Calculations on an Ga atom inserted into amorphous WO3 (q = +3, average of the lowest-energy sites of the cells) with r2SCAN (remark: this method missed its lab check; a learned potential made the glass) yield a distance from Ga to its nearest atom of 1.83 Å.